DFT results

* CaLaAuSSe2 (Cmcm, no. 63): PBEsol bulk modulus 56 GPa